DFT results

When Ni7Ag (Fm-3m) is calculated with DFT-PBEsol (remark: without LO-TO splitting), the maximum zone-center phonon frequency (no LO-TO splitting) is 324 cm-1.
When TaSi4GeC4 (Cm) is calculated with DFT-PBEsol (remark: without LO-TO splitting), the maximum zone-center phonon frequency (no LO-TO splitting) is 811 cm-1.
When CdSnO3 (P2_1/m) is calculated with DFT (r2SCAN) (remark: without LO-TO splitting), the maximum zone-center phonon frequency (no LO-TO splitting) is 680 cm-1.
We ran DFT-PBEsol on Sn4SSe2Te (Cmmm) (remark: without LO-TO splitting) and found that its maximum zone-center phonon frequency (no LO-TO splitting) is 160 cm-1.
When TiNbNi2Zn2 (P-3m1) (at 10 GPa) is calculated with PET-OMAD-S (machine-learned potential) (remark: without LO-TO splitting), the maximum zone-center phonon frequency (no LO-TO splitting) is 350 cm-1.
When Sc3NiZn2 (P4/mmm) is calculated with PET-OMat-S (machine-learned potential) (remark: without LO-TO splitting), the maximum zone-center phonon frequency (no LO-TO splitting) is 242 cm-1.
When YNbSi (P4/nmm) is calculated with hybrid DFT (HSE06) (remark: without LO-TO splitting), the maximum zone-center phonon frequency (no LO-TO splitting) is 321 cm-1.
When Mo2TiS3Se3 (R3) (on the lattice of Zr2TiS3Se3) is calculated with rVV10 (remark: without LO-TO splitting), the maximum zone-center phonon frequency (no LO-TO splitting) is 274 cm-1.